Computed values

* amorphous gallium-zinc oxide (5:1 Ga:Zn), Zn atom (bonded to 5 O; 2.47 Å from the defect) at an O vacancy (charge 0; the missing O was bonded to 1 Ga and 2 Zn; nearest metals Ga at 1.5 Å, Zn at 1.6 Å, Zn at 2.5 Å, Ga at 3.2 Å and Ga at 3.5 Å): r²SCAN (remark: such values missed their lab check; a learned potential made the glass) ⁶⁷Zn C_Q 28.3 MHz, asymmetry parameter η of the electric field gradient tensor 0.79
* aminated monoclinic HfO2(001), with 3.8 bridging NH2 and 3.8 bridging OH per nm², then modified (added HCl: 5.7 per nm²), recoil ejection of Cl from the surface, kick along the outward normal to the Cl atom, which has no covalent bonds to the surface and lies 0.08 Å below the highest atom, 1.06 nm² cell at 0 K, one trajectory after a recoil of 1.248 eV, the departing fragment being the kicked atoms with any ligands that hung on them, less any that have broken away: r2SCAN molecular dynamics (remark: may be off, as the trajectory didn't conserve energy well) force opposing the fragment's departure at 20.8 fs 0.54 eV/Å, force opposing the fragment's departure at 41.8 fs 0.70 eV/Å, force opposing the fragment's departure at 70.3 fs 0.62 eV/Å, force opposing the fragment's departure at 104.8 fs -0.40 eV/Å, force opposing the fragment's departure at 136.3 fs 0.82 eV/Å, force opposing the fragment's departure at 179.8 fs 0.11 eV/Å
* KNbO3 with the perovskite structure, (110) film at -2% biaxial strain, space group Amm2, pseudocubic axes a ≤ b: GGA-PBEsol (remark: not checked against measurements) unit cell parameter a 4.002 Å, unit-cell dimension b 4.002 Å, c-axis lattice constant 3.925 Å, cell volume divided by the number of formula units 62.80 Å^3, average cation–anion–cation bond angle between linked octahedra 171.8 degrees, largest departure of a unit-cell angle from 90° 2.2 degrees
* splitting of CH3CO* into co-products CH3* and CO* on the (100) face of rhodium: optB88-vdW//rev-vdW-DF2 (remark: not checked against measurements) reaction energy at infinite separation of the adsorbed species -0.16 eV
* bixbyite indium oxide, complex formed by a nitrogen dopant on an oxygen site and a vacant indium site, on the In site with 6 O neighbours at a mean 2.19 Å, net spin 1 μB at charge +1 and 2 μB at charge 0, in a metastable form at charge +1: DD-r2SCAN (remark: one charge is never the lowest (negative U); such values missed their lab check) vertical photoionization energy for electron emission from charge state 0 2.88 eV
* pristine Mo(110) slab, band of the antisymmetric C-H stretch of CH3 bonded to N (2 modes per cell) at the reacting site before the step NMe2* → NMe* + CH3* (earlier: NMe2 is adsorbed alone), 1.1 nm² cell: rev-vdW-DF2 (remark: such values missed their lab check in r2SCAN+rVV10) intensity-weighted centroid of the harmonic frequencies 2944 cm⁻¹
* diamond-cubic Ge (space group Fd-3m), C on Ge's site next to interstitial O, at the measured lattice, charge 0, Cs symmetry, local vibrational mode: the 3rd highest of 5: GGA-PBEsol ω_harm (64-site cell, 1 k-point) 516 cm⁻¹
* bare β-Ga2O3(010), C atom (in C2H6Ga; bonded to 3 H and Ga; C-Ga 1.94 Å) of reacted GaMe3 (split into C2H6Ga (on O) and CH3 (on Ga)), coverage 0.73 per nm²: r2SCAN on r2SCAN+rVV10 geometries (remark: the surface is metastable, as it has a lower form; other products may be lower) atoms-in-molecules (AIM) charge on C in the ground state -0.46 e, Bader charge of C with the core hole (hole charge included) -1.23 e, Bader electrons gained by the adsorbate upon core-hole creation (overestimates the charge transfer) 0.15
* platinum dialuminide (PtAl2) (space group Fm-3m), isolated [100] wire in vacuum, 0.47 nm in diameter,, 6 atoms per repeat, as Al4Pt2: PBEsol on rescaled r2SCAN geometries (remark: this method missed its lab check on elements' work functions) work function 4.35 eV
* amorphous In-Ga-Zn-O (In:Ga:Zn = 2:1:3), O atom (bonded to 1 In, 1 Ga and 1 Zn at 1.89 to 2.12 Å), defect-free, quenched sample 7: r2SCAN with semicore states (remark: such values missed their lab check; a learned potential made the glass) ¹⁷O NMR quadrupolar coupling parameter C_Q 5.88 MHz
* Si dangling bond back-bonded to three O atoms near the interface of SiO2 on Si0.5Ge0.5(001) strained to Si, 3.6 Å into the amorphous SiO2 from interface 2, total charge 0, reaction: Si-Cl + H2O → Si-OH + HCl: HSE (remark: one path at one site in one model; not checked against measurements) barrier height for the reverse reaction 1.34 eV
* YAG (Y3Al5O12) (space group Ia-3d), vanadium (V, which isn't a vacancy) on Y's site: r2SCAN with HSE06 band edges (remark: this method missed its lab check on levels) zero-phonon energy for electron capture at a centre of charge +1 4.06 eV, E_rel (e⁻ capture at q = +1) 0.98 eV, average vibrational quantum for electron capture by a centre of charge +1 75 meV, lower bound on the Huang–Rhys factor S for electron capture in charge state +1 13.1, classical barrier for nonradiative electron capture in the +1 charge state 2.44 eV, spectral width of the emission at T = 300 K (e⁻ capture, initial q = +1) 0.67 eV
* amorphous indium-zinc oxide (1:5 In:Zn), In atom (bonded to 6 O; 3.91 Å from the defect) at an O vacancy (charge +2; the missing O was bonded to 4 Zn; nearest metals Zn at 1.9 Å, Zn at 2.0 Å, Zn at 2.1 Å, Zn at 2.9 Å and Zn at 3.3 Å): HSE06 on r2SCAN geometries (remark: such values missed their lab check, which had only other elements; a learned potential made the glass; the sign means little, as η is near 1) C_Q (e²qQ/h) of ¹¹⁵In -106 MHz
* reaction Al(CH3)2* + ZrF4* → Al(CH3)2F* + ZrF3* on Al-terminated D023-ZrAl3(110): harmonic transition-state theory on RPBE//rev-vdW-DF2 (remark: the saddle has no imaginary mode on a rigid slab) log10(k_f/s⁻¹) at 200 °C, per site at unit coverages 6.6, log10(k_f/s⁻¹) at 300 °C, per site at unit coverages 7.7, log10(k_f/s⁻¹) at 400 °C, per site at unit coverages 8.5, log10 of the reverse rate constant in s⁻¹ at 300 °C, per site at unit coverages 10.2
* amorphous gallium-zinc oxide (2:1 Ga:Zn), O atom (bonded to 3 Ga; 1.64 Å from the defect) at interstitial H (charge -1; as a hydroxyl; nearest metals Zn at 2.3 Å, Ga at 2.4 Å, Ga at 2.5 Å, Ga at 2.7 Å and Ga at 2.8 Å): HSE06 on r2SCAN geometries (remark: such values missed their lab check; a learned potential made the glass; metals trap two of the electrons; includes a lasting rearrangement of the glass) ¹⁷O NMR quadrupolar coupling parameter C_Q 4.77 MHz
* amorphous In-Ga-Zn-O (In:Ga:Zn = 5:1:3), O atom (bonded to 2 In and 2 Zn; 3.72 Å from the defect) at an O vacancy holding one H (charge -1; as H on metal; the missing O was bonded to 2 In and 2 Zn; nearest metals Zn at 1.7 Å, Zn at 2.0 Å, In at 2.3 Å, In at 2.4 Å and Ga at 3.5 Å): LAK on r2SCAN geometries (remark: such values missed their lab check; a learned potential made the glass; it may ionize in a larger cell; metals trap two of the electrons, and in HSE06 such forms are almost never as stable as charge +1) ¹⁷O NMR quadrupolar coupling parameter C_Q 4.08 MHz